First-principles data

HfSiO$_4$ [Cmmm], +4.5% shear, axes [010] and [100] by SevenNet-l3i5 (machine-learned potential) => E$_{strain}$ 4.459 meV/atom, shear stress 3.076 GPa
cubic SrVO$_3$ [Pm-3m], +1% biaxial strain parallel to (111), zero out-of-plane strain by GGA-PBE => net magnetization 0.00 Bohr magnetons per atom
GaSbBN$_3$ [P3m1], cell parameters taken from GaAlBN$_3$ by rev-vdW-DF2 => near-Fermi-level density of states (DOS, window half-width ≈ 0.4 eV) 0.110 states/eV per atom
SiGe [R3m], -0.5% biaxial strain in the (0001) plane by r²SCAN => E$_{strain}$ 0.696 meV/atom, half-trace of the in-plane stress tensor (compression negative) -1.055 GPa
Al$_4$C$_2$Ge [R3m], under 2 GPa pressure by GGA-PBE => volume per atom 14.3 A^3/atom
ScCo3P2 [P6/mmm], +3.6% shear strain between [1-100] and [0001] by GGA-PBE => computed band-gap energy 0.00 eV
tungsten nitride W$_2$N [R-3m] by LDA => near-Fermi-level density of states (DOS, window half-width ≈ 0.2 eV) 0.545 states/eV per atom, average electron speed at the Fermi level 4.122 10⁵ m/s
AlGaB$_4$N$_6$ [Pm], -1% equibiaxial strain in (001) by r²SCAN => volume per atom 7.4 A^3/atom